First-principles data

DFT (PBEsol) predicts that a neutral vacancy on the zinc sublattice (V_Zn) in cubic HfTiZn₂ (space group Fm3̄m) (32-atom supercell, elemental reference states) has a formation energy E_f of 1.86 eV. SevenNet-0 (machine-learned potential) gives tetragonal Hf₈FeCoZn₂ (space group I4/mmm) a largest normal-mode wavenumber at the simulation cell's Brillouin-zone center of 147.2 cm⁻¹ and a mixing energy relative to Hf₄FeZn and Hf₄CoZn in the P4/mmm structure of -2.119 meV per atom. AM05 predicts that a neutral vacancy on the indium sublattice (V_In) in tetragonal InGaAl₂N₄ (space group I4̄2m) (supercell of 40 atoms) has a net spin magnetisation per cell of 3 μ_B and a highest spin moment of any atom of 0.421 μ_B. PET-OMAD-S (machine-learned potential) gives the (112̄0) surface of rhombohedral Mg₂Zn₃S₃Te₂ (space group R3m) (4.1 Å thick film) a surface energy γ of 0.33 J/m^2.